## Cu at the Σ19 (331)[1-10] symmetric tilt grain boundary in fcc Al, 1.15 solute atoms per nm²
PBEsol results
remark: the same calculation in r2SCAN missed its lab check
segregation energy at the most stable site, relative to the most stable site in bulk Al (negative = bound): -0.40 eV